| formula | space group | system | functional | remark | result |
|---|---|---|---|---|---|
| F-covered α-cristobalite SiO2(101) (F coverage = 4.9 nm⁻²) | - | C atom (bonded to 3 H and C; one of 2 alike) of intact adsorbed AlMe2(OiPr), θ = 0.61 nm⁻² | r²SCAN on r²SCAN+rVV10 geometries | - | C Bader charge (ground state) 0.04 e; net Bader charge of the core-ionized carbon atom, core-hole charge included -1.11 e; extra electrons in the adsorbate's Bader volumes with the core hole relative to the ground state (overestimate of charge transfer) 0.07; difference between the highest and lowest initial-state C 1s shifts of like atoms 0.31 eV |
| polar orthorhombic (Pca21) ZrO2 with Ce on 12.5% of the cation sites | - | biaxially strained (+2%) (111) film, single Zr28Ce4O64 SQS, coherent polarization reversal by exchange of the polar and nonpolar spacer layers | HSE06 on r²SCAN+rVV10 geometries | - | computed Eg (at the transition state) 3.96 eV |
| SiH2I2 + SiF2 → SiH2ISiF2I (insertion, gas phase) | - | - | ωB97X-D3(BJ) | - | Hirshfeld charge on the less positive Si at the reaction site in the product 0.20 e; Hirshfeld charge on the more positive Si at the reaction site in the product 0.35 e |
| amorphous InGaZnO_x (In/Ga/Zn molar ratio 2/1/3) | - | In atom (bonded to 6 O; 2.74 Å from the defect) at interstitial H (charge +1; as a hydroxyl; nearest metals Zn at 2.4 Å, Zn at 2.5 Å, In at 2.5 Å, Ga at 2.7 Å and In at 2.7 Å) | LAK on r²SCAN geometries | such values missed their lab check, which had only other elements; a learned potential made the glass; includes a lasting rearrangement of the glass | ¹¹⁵In C_Q 213 MHz |
| bare m-HfO2(-111) surface | - | surface Hf atom (bonded to 6 O, and to F of the adsorbate; 1.4 Å below the adsorbate-free surface's top heavy atom) beside intact adsorbed XeF2, θ = 0.76 nm⁻² | r²SCAN on r²SCAN+rVV10 geometries | at best metastable, as a reacted form is lower | Hf Bader charge (ground state) 2.65 e; net Bader charge of the core-ionized hafnium atom, core-hole charge included 2.80 e |
| Cl interstitial in 1:1:2 (In:Ga:Zn) amorphous In-Ga-Zn oxide | - | Fermi level at the conduction band edge, relative to ½Cl2 | DD-PBE0 | a learned potential made the glass; not checked against measurements | std. dev. of formation energy over sites, q = -1 0.36 eV |
| amorphous InGaZnO_x (In/Ga/Zn molar ratio 5/1/6) | - | In atom (bonded to 6 O at 2.03 to 2.35 Å), quenched, defect-free, sample ID 5 | LAK on r²SCAN geometries | such values missed their lab check, which had only other elements; a learned potential made the glass | ¹¹⁵In C_Q -215 MHz |
| Ti-doped α-Ga2O3 (R-3c) with 6.25% of the Ga sites substituted (2.6×10²¹ cm⁻³) | - | periodic neutral doping, host r2SCAN lattice, site symmetry 1, without spin-orbit coupling | r2SCAN | not checked against measurements; another form is close in energy, and other methods may prefer it | valence-band shift ΔEv relative to the undoped crystal, aligned at the host cores -0.043 eV; unfolded weight at the valence band edge Ev 95 %; projection of the VBM state onto Ti 0.4 %; VBM spin splitting (minority − majority) 0.006 eV; change in CBM energy due to doping, with the host atom cores as reference 0.216 eV; band-unfolding weight of the CBM state 94 % |
| AlEt3 adsorbed on Si(100)-(2×1), with one F on each dimer atom | - | coverage 0.85 per nm², reacted: split into AlC4H10F (with F from the surface, on F) and C2H5 (on Si), 1 Al-C bond opened | ωB97M-V//r²SCAN+rVV10 | not checked against measurements; counts from the monomer, though the vapour can be largely dimers; other products may be lower | reactive adsorption energy from the gas (negative if exothermic) -2.61 eV |
| loss of one H atom from adsorbed HCOOH to the Ir(111) surface, leaving COOH* and H*, at a CO precoverage of 7.8 per nm² | - | supercell area of 1.03 nm² | r²SCAN+rVV10//rev-vdW-DF2 | not checked against measurements; the layer rearranges into a higher form than its reference, and a lower one may exist | reaction energy for separately adsorbed reactants and products -0.45 eV |
| the reaction Si3H8* → SiH3SiH2* + SiH3* on Si-terminated MnP-type RhSi(011) (axes b < a < c) precovered with 4.4 PF3 per nm² | - | 1.58 nm² cell | r²SCAN+rVV10//rev-vdW-DF2 | the same calculation in rev-vdW-DF2 missed its lab check on clean surfaces' barriers; only an estimate, as no saddle converged | transition-state energy referenced to the vapour-phase reactant 0.25 eV |
| 5-fold site on the GaF3(01-12) surface | - | ligand transfer F* + Ga(NMe2)3 → NMe2* + GaF(NMe2)2, which hands NMe2 to a top Ga atom (originally bonded to 5 F), 2.01 nm² supercell | r²SCAN+rVV10 | the saddle may be that of another motion | zero-point correction to the activation barrier from the adsorbed state -0.07 eV; zero-point energy correction to the transition-state energy, relative to the separated reactants 0.04 eV |
| amorphous Al2O3 on amorphous In3GaZn2O8 | - | O atom (bonded to 1 H at 0.99 Å, 1 Zn at 2.00 Å and 2 In at 2.17 to 2.18 Å; bonded to the added H; 7.3 Å into the amorphous In3GaZn2O8 from the interface) at interstitial H (charge +1; 6.8 Å into the amorphous In3GaZn2O8 from the interface) in a stack | r²SCAN ΔSCF on HSE06 geometries | atoms' shifts narrowly missed their lab check; one small model of the interface | O 1s core-electron binding energy shift (ΔCEBE), zeroed at the interior average of the amorphous In3GaZn2O8 film without the defect 1.47 eV |
| amorphous InGaZnO_x (In/Ga/Zn molar ratio 10/1/1) | - | H atom (neighbours In at 1.74 Å (which has 4 O), Zn at 2.19 Å (4 O); nearest O at 2.75 and 2.76 Å) at interstitial H (charge -1; as H on metal; nearest metals In at 1.7 Å, Zn at 2.2 Å, Ga at 3.0 Å, In at 3.1 Å and In at 3.5 Å) | LAK on r²SCAN geometries | such values missed their lab check, which had only other elements; a learned potential made the glass; usually not the lowest form at this charge; includes a lasting rearrangement of the glass | C_Q(²H) 0.066 MHz; quadrupolar asymmetry parameter ηQ 0.04 |
| SiH2I2* → SiH2I* + I* on CoSi(100) (Co/Si-terminated) with 2.6 nm⁻² of preadsorbed acetylacetonate | - | 1.56 nm² cell, acac: acetylacetonate | RPBE//rev-vdW-DF2 | it may split as it lands; the reactant is unbound in this method, so this means little | reaction barrier measured from the adsorbed reactant 0.25 eV |
| In-Ga-O in the amorphous phase (In:Ga at. ratio 1:2) | - | O atom (bonded to 1 In and 2 Ga; 2.64 Å from the defect) at interstitial H (charge -1; as H on metal; nearest metals Ga at 1.7 Å, Ga at 1.9 Å, In at 3.3 Å, Ga at 3.4 Å and Ga at 3.4 Å) | LAK on r²SCAN geometries | such values missed their lab check; a learned potential made the glass; usually not the lowest form at this charge | oxygen-17 quadrupolar coupling C_Q 4.66 MHz |
| corundum (Al2O3) | - | rhodium in an interstitial position (Rh_i), charge 0, spin 1/2, about C1 symmetry, nucleus: Rh with 5 O at 2.03 to 2.41 Å and 1 Al at 2.16 Å, part of the defect and with the most spin | HSE06 | transition-metal guests' couplings missed their lab check; the orbital term is left out, and may be large | isotropic ¹⁰³Rh hyperfine coupling a 102 MHz; anisotropic ¹⁰³Rh hyperfine constant b (A∥ = a + 2b) 25.3 MHz |
| a free-standing (001) film of 6 cation layers cut from monoclinic (P21/c) ZrO2 | - | 2×1 cell, bare, doped with 1 Y for Zr and 1 interstitial H per 54 Å² cell, dopants in the second cation layer | r²SCAN+rVV10 | not checked against measurements; the k-mesh can miss a band edge | IP (surface near the dopants) 7.81 eV; ionization potential on the side away from the dopants 8.12 eV; electron affinity (EA) at the face closest to the dopants 3.57 eV; electron affinity of the far surface 3.87 eV; computed Eg (counting any surface states) 4.25 eV |
| HfZrO4 | Pc | Al on Zr's site next to Y on Zr's site, polar orthorhombic phase, Hf and Zr in alternate (001) planes, charge 0, atom: O with 1 O at 1.50 Å, 1 Al at 1.88 Å and 1 Hf at 2.31 Å, 1.9 Å from the defect | r2SCAN | - | net Bader charge on O in the ground state -0.79 e; change in O Bader charge relative to the perfect crystal 0.53 e |
| ZnSe:Al (F-43m, N_Al = 6.9×10²⁰ cm⁻³, 3.12% of Zn sites) | - | non-SOC calculation, ordered array of neutral impurities, host at its undoped r2SCAN lattice constants | TASK on r²SCAN geometries | the same calculation in HSE06 missed its lab check | computed doping-induced band gap change between the host-like band edges -0.014 eV |
| 3C-SiC | F-43m | interstitial H next to interstitial H, 3C polytype, charge 0, Cs symmetry, local vibrational mode: the 4th highest of 5, a bend or wag of H across its bond to Si | r2SCAN | - | ω_harm 1395 cm⁻¹; harmonic LVM frequency ω after D substitution of both H atoms in the defect 1037 cm⁻¹ |
| hydroxylated β-Ga2O3(010) at a terminal OH coverage of 5.8 nm⁻² and a bridging OH coverage of 5.8 nm⁻² | - | surface O atom (bonded to 2 Ga, and to Ga of the adsorbate; 1.7 Å below the adsorbate-free surface's top heavy atom; one of 2 alike) beside the adsorbed product of the step O-H* + O-GaMe2* → (O)2GaMe* + CH4 (earlier: GaMe3 binds at O-H and loses Me as CH4), θ = 0.73 nm⁻² | HSE06 ΔSCF on r²SCAN+rVV10 geometries | its lab check passed, but had no case like this; the product may have lower forms | binding energy Eb of the oxygen 1s level with respect to the vacuum level of the surface without adsorbates (calibrated to one measured line) 535.63 eV; O 1s CLS relative to the substrate component -0.13 eV |
| interstitially incorporated Ni in amorphous HfAl2O5 | - | charge: 0, configurational average over supercells | PBEsol on r²SCAN geometries | not checked against measurements; a learned potential made the glass | activation barrier for moving 10 Å from the ground-state site 1.82 eV |
| the gas-phase dissociation YCl2(OSiMe3) → YCl(OSiMe3) + Cl | - | - | CCSD(T)//ωB97X-D3(BJ) | not checked against measurements | ΔE_diss(0 K) 5.30 eV |